With PBEsol, we obtain for Gd2AsO2 in I4/mmm, tetragonal an average DOS within approximately ±0.2 eV of the Fermi level of 0.174 states/eV per atom, a spin polarization near EF of -2.73 % and a largest atomic spin magnetic moment of 6.772 μB.